| Formula | Space group | Case | Functional | Remark | Vacancy–solute binding energy, positive for attraction [eV] |
|---|---|---|---|---|---|
| hexagonal Ti2AlN | P63/mmc | K diffusion by exchange with a vacancy, substituting for Al, as a complex with a vacant Al site | RPBE on r2SCAN geometries | not checked against measurements | 0.68 |
| hexagonal vanadium mononitride | P-6m2 | Pt diffusion by exchange with a vacancy, substituting for N, as a complex with a vacant N site | optB86b-vdW on r2SCAN geometries | not checked against measurements; may not be converged with the cell's size | 1.24 |
| hexagonal niobium diboride | P6/mmm | Pd diffusion by exchange with a vacancy, substituting for Nb, as a complex with a vacant Nb site | optB86b-vdW on r2SCAN geometries | not checked against measurements | 0.11 |
| Ru2Al3 | I4/mmm | Ge migration by the vacancy mechanism, starting from Ge on Ru's site and a vacancy of Ru, whose lowest pair has Ge moved to Al's site | PBEsol on r2SCAN geometries | not checked against measurements; the host rearranges differently round the pair and the lone vacancy | 0.70 |